Simulation summary

reaction Ni(iPr-dad)2(g) + SiCl4(g) + 8 H2(g) → NiSi(s) + 4 CH3CHCH2(g) + 2 C2H4(g) + 4 HCl(g) + 4 NH3(g), iPr-dad: 1,4-diisopropyl-1,4-diazabutadiene by ωB97M-V with measured sublimation enthalpies and rev-vdW-DF2's formation energy of the solid (remark: this method missed its lab check) => enthalpy change of the reaction at 298 K 1.44 eV
amorphous oxide of In and Zn in the atomic ratio 5:1, O atom (bonded to 1 In and 3 Zn at 1.91 to 2.26 Å), pristine, quenched model 3 by HSE06 on r²SCAN geometries (remark: such values missed their lab check; a learned potential made the glass) => ¹⁷O C_Q -2.89 MHz
pristine α-Al₂O₃(11̄02), ordered monolayer of the sulfonic acid C18H38O3S (R-SO3H → RSO3* + H*, R = octadecyl, H* on a surface anion), 4.11 × 10¹⁴ molecules/cm², 1 per cell by optB88-vdW on rev-vdW-DF2 geometries (remark: this kind of calculation missed its lab check; such changes were mostly too negative) => work function shift relative to the uncoated surface, from the vacuum potential step in the absence of band bending -1.15 eV
Si on Al's site near the interface of amorphous Al2O3 on amorphous SiO2, 4.9 Å into the amorphous Al2O3 from interface 2, at a site bonded to 5 O by r²SCAN (remark: one site in one model; a metastable level in HSE06; the glass itself may hold the carrier; includes a wider rearrangement of the stack; the same calculation in HSE06 missed its lab check) => (+1/0) charge transition level above the VBM of amorphous Al₂O₃ 4.30 eV
reaction Mo((CH3)3CN)2(N(CH3)2)2* → Mo((CH3)3CN)2(N(CH3)2)* + N(CH3)2* on Si-terminated tetragonal MoSi2(112) precovered with 2.4 N(CH3)2 per nm², simulation cell of 1.65 nm² in the surface plane by rev-vdW-DF2 (remark: this method missed its lab check on clean surfaces' barriers; the surface itself rearranges; the layer rearranges into a higher form than its reference, and a lower one may exist; the clean surface was searched harder than the layer; it binds differently on the clean surface) => transition-state energy relative to that on the clean surface, both referenced to the gas phase 1.51 eV
wurtzite GaN (P63mc), Mo migration by the interstitial mechanism, path: the lowest for long-range travel within one plane, charge +2 by HSE (remark: a loosely converged saddle; not checked against measurements) => migration barrier 1.54 eV
diamond cubic silicon, (Te_Si–Nᵢ) defect complex, energetically preferred configuration in each charge state by DD-r²SCAN => relaxation volume of the defect with charge +1, electron chemical potential at the VBM 22.0 Å^3, defect relaxation volume in charge state +1 at E_F = E_CBM 19.3 Å^3, biaxial strain coefficient of the defect formation energy ((001) plane, tensile positive), lowest value over all orientations, charge state +1, Fermi energy at the valence-band edge -200 meV/%, biaxial strain coefficient of the defect formation energy ((001) plane, tensile positive), highest value over all orientations, charge state +1, Fermi energy at the valence-band edge -114 meV/%, minimum ∂E_form/∂ε over orientations, uniaxial tension along [110] with lateral relaxation, charge state +1, Fermi level at E_v -149 meV/%, strain coefficient of the formation energy (tension positive) for uniaxial loading along [110] with free lateral relaxation, most positive over orientations, charge +1, Fermi level at E_V -21 meV/%
zinc-blende gallium arsenide (F4̄3m, #216), Auᵢ center, total spin moment of 1 μB in the 0 charge state and 0 μB in the -1 charge state, with a metastable structure in the -1 charge state by r²SCAN + one-dimensional multiphonon theory with HSE06 coupling (remark: one charge is never the lowest (negative U); such values missed their lab check badly, and real capture can be far faster) => electron trapping cross-section at room temperature, direct multiphonon mechanism, trap charge 0 before capture 7.4e-16 cm²
monoclinic zirconia (P2₁/c, #14), (Al_Zr–C_O) defect complex, energetically preferred configuration in each charge state by r²SCAN (remark: not checked against measurements) => P_min (q = +3, E_F at VBM), lowest principal value of the elastic dipole tensor P_ij (P > 0 for expansion) -2.2 eV, P_2 (principal elastic dipole components ordered P_1 ≤ P_2 ≤ P_3, positive = expansive), q = +3, E_F = E_VBM 6.2 eV, P_max(q = +3, E_F = E_VBM), largest eigenvalue of the elastic dipole tensor (positive = expansion) 10.2 eV
amorphous In-Ga-Zn oxide (In:Ga:Zn = 3:1:1), O atom (bonded to 3 In and 1 Zn at 1.96 to 2.24 Å), defect-free, quenched sample 7 by r²SCAN (remark: such values missed their lab check; a learned potential made the glass) => ¹⁷O C_Q -1.93 MHz, η (EFG) 0.77
α-cristobalite SiO2(101) with 4.9 single silanols per nm², band of the antisymmetric deformation of CH3 bonded to N (12 modes per cell) at the reacting site after the step Ge-O-H* + Hf(NMe2)4 → Ge-O-Hf(NMe2)3* + HNMe2 (earlier: GeCl4 binds at O-H and loses Cl as HCl, then H2O replaces the grafted group's Cl with OH, releasing HCl (three times)), 1.6 nm² cell by r²SCAN+rVV10 (remark: not checked against measurements; the product may have lower forms) => IR intensity per cell from the dynamic dipole normal to the surface 21 km/mol
atomic I adsorbed on δ-Ni₂Si(100) (indexed with b < a < c, Ni termination) pre-dosed to 5.7 Cl per nm², simulation cell of 1.05 nm² in the surface plane by RPBE//rev-vdW-DF2 (remark: the same calculation in rev-vdW-DF2 missed its lab check on clean surfaces) => adsorbate binding energy (negative = attractive) -1.91 eV, weakening of adsorption relative to the clean surface (positive if weaker) 0.62 eV
clean Al(111) surface, C atom (bonded to H, 2 C and Co; one of 2 alike) of intact adsorbed CoCp(CO)2, areal coverage of 0.91 per square nanometer by r²SCAN on r²SCAN+rVV10 geometries (remark: partly dissociated, with a bond stretched by over 18%) => Bader effective charge of carbon in the ground state -0.19 e, Bader charge on C in the core-hole state, including the charge of the hole -1.21 e, change in adsorbate Bader electron population from the ground state to the core-hole state (overestimates electron transfer) 0.72
rock-salt magnesium oxide, As_Mg center, neutral charge state, 1 unpaired electron, defect concentration 1 × 10²⁰ cm⁻³, T = 300 K, RTA by r²SCAN + T-matrix and Boltzmann transport (remark: this method missed its lab check; leaves out scattering by the defect's spin or reorientation) => upper cutoff frequency for 50% of the cumulative phonon thermal conductivity 6.3 THz, Λ_ph at 50% cumulative κ_ph 19 nm
a free-standing (101) film of 6 cation layers cut from tetragonal (P42/nmc) HfO2, indexed on a 3.6 × 3.6 × 5.2 Å cell, with 2 H2O taken up on each face, doped with 2 N for O and 1 O vacancy per 45 Å² cell, dopants in the second cation layer at the face with the lower vacuum level before doping by one-shot HSE06 on r²SCAN+rVV10 orbitals and geometries (remark: not checked against measurements; includes the doped film's leaving its phase; sensitive to the arrangement of H; the k-mesh can miss a band edge) => IE at the face with the higher vacuum level in the undoped film 7.63 eV, vacuum level minus VBM at the face whose vacuum level was lower before doping 7.36 eV, χ at the face whose vacuum level was higher before doping 2.62 eV, electron affinity at the face with the lower vacuum level before doping 2.35 eV, calculated bandgap energy (counting any surface states) 5.01 eV
amorphous oxide of In and Ga in the atomic ratio 1:2, O atom (neighbours Ga at 1.82 Å (which has 4 O), In at 2.11 Å (6 O), In at 2.14 Å (6 O); 3.88 Å from the defect) at an O vacancy (charge 0; the missing O was bonded to 1 In and 2 Ga; nearest metals Ga at 1.6 Å, Ga at 1.8 Å, In at 2.2 Å, Ga at 3.2 Å and Ga at 3.5 Å), 1 eV broadening, energies calibrated against the measured ZnO peak by LAK with a full core hole on r²SCAN geometries (remark: not checked against measurements; a learned potential made the glass) => σ_peak (O K-edge absorption, 1st of 3 peaks) 1.11 Mb, O K-edge absorption cross section at the 2nd of 3 peaks 0.82 Mb, O K-edge XAS peak height (absolute cross section, 3rd of 3 peaks) 0.77 Mb
hawleyite (cadmium sulfide), Agᵢ center by r²SCAN with HSE06 band edges (remark: a lower state may be missing) => most positive thermodynamically stable charge state 1 e, minimum stable charge state 0.00 e
bare InAs(110), surface As atom (bonded to 3 In, and to Ti of the adsorbate; 0.4 Å below the adsorbate-free surface's top heavy atom) beside the adsorbed product of the step TiCl4 → TiCl3* + Cl*, coverage 0.64 per nm² by r²SCAN ΔSCF on r²SCAN+rVV10 geometries (remark: its lab check passed, but had no case like this; the product may have lower forms) => arsenic 3d5/2 core-electron binding energy shift (ΔCEBE) from the same level in the substrate 0.30 eV, initial-state component of the As 3d5/2 binding energy shift with respect to the substrate line 0.12 eV, core-hole screening contribution to the As 3d5/2 BE shift relative to the substrate signal 0.18 eV
low-density a-InGaZnO₄ (ρ = 5.24 g/cm³), metal with a share of the trapped electrons at interstitial H (charge -1; with two electrons trapped on metals) by HSE06 on r²SCAN geometries (remark: such values missed their lab check; a learned potential made the glass; most sites include a lasting rearrangement of the glass; most sites are probably less stable than at charge +1) => mean abs(C_Q) of ⁷¹Ga for 11 sites with Ga as that atom 23.3 MHz, minimum magnitude of C_Q(⁷¹Ga) over 11 such Ga sites 12.5 MHz, ⁷¹Ga nuclear quadrupole coupling constant C_Q (largest absolute value, 11 sites with Ga in that position) 36.4 MHz, 1σ site-to-site scatter of the unsigned ⁷¹Ga quadrupole coupling C_Q (e²qQ/h) for 11 sites where the atom in question is Ga 8.5 MHz
ordered Hf₀.₅Zr₀.₅O₂ (Pc, #7), (Al_Zr–W_Hf) defect complex, polar orthorhombic phase, Hf and Zr in alternate (001) planes, charge -2, spin 3/2, about C1 symmetry, nucleus: O with 1 Hf at 2.10 Å, 1 W at 2.10 Å and 1 Zr at 2.11 Å, 2.1 Å from the atom with the most spin by PBEsol on HSE06 geometries (remark: the sign means little, as η is near 1) => ¹⁷O quadrupolar coupling constant C_Q -2.06 MHz
cubic Y2O3 (Ia-3), Au migration by the interstitial mechanism, path: the lowest for long-range travel, charge -1 by r²SCAN (remark: not checked against measurements) => migration barrier 1.59 eV
a shorted capacitor of polar (Pca21) ZrO2 (001) between W(110) electrodes, 8 cation planes thick, bcc W strained to fit the film, abrupt single-domain model, polarization counted from cubic fluorite, with 1/2 F added for each outermost cation at its top interface by r²SCAN+rVV10 (remark: not checked against measurements) => ferroelectric modulation of the two-interface mean electron barrier (P↑ minus P↓) 0.06 eV, energy asymmetry between the polar states, E(P_up) − E(P_down) -0.08 J/m², first-order offset voltage applied to the top electrode to make P_up and P_down equally stable 0.07 V
gaseous TeMe(OtBu), name: (tert-butoxo)(methyl)tellurium by ωB97M-V without VV10//ωB97X-D3(BJ) => permanent dipole moment 1.50 D
zb-GaN with 18.8% of the cations replaced by Mg and 6.25% of the N sites left vacant for charge compensation, fully relaxed, single Ga₃₉Mg₉N₄₅ SQS by HSE06 on r²SCAN+rVV10 geometries (remark: not checked against measurements) => valence-band maximum relative to that of the wurtzite phase, aligned at the anions 0.03 eV, lowest unoccupied level relative to that of the wurtzite phase, aligned at the anions 0.10 eV
zircon-type hafnium silicate, Co_Hf center, spin magnetic moments of 6 and 5 μB in charge states +1 and 0, respectively by r²SCAN (remark: the same atoms are lower as another defect; the spin is unsure; one charge would lose its carrier to a band; depends on the cell's size; such values missed their lab check) => effective phonon frequency ħΩ for charge state +1 in the +1/0 configuration coordinate diagram 30 meV, energy released on relaxing charge state 0 from the equilibrium geometry of charge state +1 to its own 0.34 eV, Huang–Rhys factor in charge state 0, starting from the geometry of charge state +1 4.1, effective phonon frequency ħΩ for charge state 0 in the +1/0 configuration coordinate diagram 36 meV, full width at half maximum of the emission band at 0 K for electron capture at charge +1 0.41 eV
clean Pd(111) surface, surface Pd atom (bonded to H and 9 Pd, and to Cl of the adsorbate; 0.1 Å above the adsorbate-free surface's top heavy atom) beside reacted HCl (split into Cl (on Pd) and H (on Pd)), areal coverage of 0.95 per square nanometer by RPBE ΔSCF on r²SCAN+rVV10 geometries (remark: other products may be lower) => Pd 3d5/2 binding energy (referenced to the Fermi level, calibrated to one measured line) 335.09 eV, palladium 3d5/2 core-electron binding energy shift (ΔCEBE) from the same level in the substrate 0.00 eV
polar orthorhombic HfO₂ (space group 29) with cation-site K at 6.25% and compensating O vacancies on 4.69% of the O sublattice, fully relaxed, single Hf₃₀K₂O₆₁ SQS by r²SCAN+rVV10 (remark: not checked against measurements; the polar phase is strongly distorted) => lattice constant a 5.211 angstrom, lattice constant b 5.034 angstrom, c lattice parameter 5.099 angstrom
clean Mo(110) surface, band of the antisymmetric Mo-N stretch of N bonded to C and three Mo (the lower in wavenumber of 2 such; one mode per cell) at the reacting site after the step NMe2* → NMe* + CH3* (earlier: NMe2 is adsorbed alone), lateral cell size 1.1 nm² by GGA-PBEsol (remark: not checked against measurements; the product may have lower forms) => IR intensity per cell from the dynamic dipole normal to the surface 0.1 km/mol
zinc-blende cadmium telluride (F4̄3m, #216), V_Cd center, energetically preferred configuration in each charge state by r²SCAN (remark: not checked against measurements) => elastic dipole P at charge -2, Fermi level at the valence band maximum, with P_ij = P δ_ij (positive for expansion of the host) -7.8 eV
fluorinated wurtzite ZnO(101̄0) with 11.9 F per nm², surface O atom (bonded to 4 Zn; 1.7 Å below the adsorbate-free surface's top heavy atom) beside reacted XeF2 (split into FXe (on O) and F (on Zn)), areal coverage of 0.75 per square nanometer by r²SCAN on r²SCAN+rVV10 geometries (remark: the surface is metastable, as it has a lower form; other products may be lower) => Bader effective charge of oxygen in the ground state -1.23 e, Bader charge on O in the core-hole state, including the charge of the hole -0.78 e
amorphous In-Ga oxide (In:Ga = 3:1), Ga atom (bonded to 4 O; 3.54 Å from the defect) at an O vacancy (charge +2; the missing O was bonded to 2 In and 1 Ga; nearest metals Ga at 2.3 Å, In at 2.5 Å, In at 2.5 Å, Ga at 2.6 Å and In at 2.9 Å) by r²SCAN (remark: such values missed their lab check; a learned potential made the glass) => ⁷¹Ga quadrupolar coupling constant C_Q 12.1 MHz, η (EFG) 0.82
C (Fd-3m), W on C's site, charge 0, spin 1, about Td symmetry by HSE => net unpaired spin on all carbon atoms combined 0.65 electrons, net unpaired spin on all tungsten atoms combined 1.35 electrons